DFT results

1. Pb2Sn4S3Se3 (space group Pm): DFT (LDA) formation energy -0.5 eV per atom
2. Pt2Ni2Cd3Sn3 (space group Pm): MACE-MPA-0 (machine-learned potential) formation energy -0.2 eV per atom
3. α-cristobalite SiO2: DFT (LDA) formation energy -3.1 eV per atom [experiment: formation enthalpy = -908.35 kJ/mol (low cristobalite, 298.15 K)]
4. HfVO4 (space group Pc): DFT-r2SCAN formation energy -3.3 eV per atom
5. cubic K2AgSbCl6: revPBE+D3(BJ) formation energy -1.5 eV per atom
6. Al2Ga6PAs7 (space group Cm): MACE-MPA-0 (machine-learned potential) formation energy -0.4 eV per atom
7. rutile SnO2: DFT-PBEsol formation energy -1.8 eV per atom [experiment: formation enthalpy = -580.7 kJ/mol (tetragonal, 298 K)]
8. WC-type NbN (space group P-6m2): DFT-PBE formation energy -1.2 eV per atom [experiment: NbN (phase not stated): formation enthalpy = -56.2 kcal/mol (298 K)]
9. NbW2S5Se (space group Cm), 2D sheet, 1-layer slab: PBE+D3(BJ) formation energy -0.8 eV per atom
10. Hf2ZrGeSi2N8 (space group C2): MACE-MPA-0 (machine-learned potential) formation energy -1.1 eV per atom
11. Sn2BiSb3Te8 (space group Pm): rev-vdW-DF2 formation energy -0.2 eV per atom
12. AlGa3N4 (space group Cm): DFT-PBEsol formation energy -0.8 eV per atom
13. Ta8N5 (space group P4/mmm): PET-MAD-S 1.6 (machine-learned potential) formation energy -1.0 eV per atom
14. Si7C3Ge4 (space group R3m): DFT (LDA) (remark: doubtful: it includes the strain energy of another functional's geometry) formation energy 0.4 eV per atom
15. Ga2LaYO6 (space group R32): DFT-PBEsol formation energy -2.7 eV per atom
16. CoNiGeSi (space group P2_1): DFT-PBE (remark: doubtful: it includes the strain energy of another functional's geometry) formation energy -0.3 eV per atom
17. Ge2SSe (space group Pmc2_1): rev-vdW-DF2 formation energy -0.3 eV per atom
18. HfZr3Ga2 (space group Fmm2): DFT-PBEsol formation energy -0.5 eV per atom
19. Al5CuNi4 (space group C2/m): SevenNet-0 (machine-learned potential) formation energy -0.6 eV per atom
20. RbK2AuO (space group P4/mmm): MACE-MPA-0 (machine-learned potential) formation energy -0.8 eV per atom
21. MgZnAl4S8 (space group F-43m): DFT-PBE formation energy -1.1 eV per atom
22. Cr3S4 (space group C2/m): PET-OMat-S (machine-learned potential) (remark: not the ground state) formation energy -0.7 eV per atom [experiment: formation enthalpy = -599.2 kJ/mol (brezinaite, 298.15 K)]
23. BaSnGe2 (space group Cmcm): DFT-PBE (remark: doubtful: it includes the strain energy of another functional's geometry) formation energy -0.3 eV per atom
24. La2HfTiO7 (space group Imma): DFT-PBE (remark: doubtful: it includes the strain energy of another functional's geometry) formation energy -3.4 eV per atom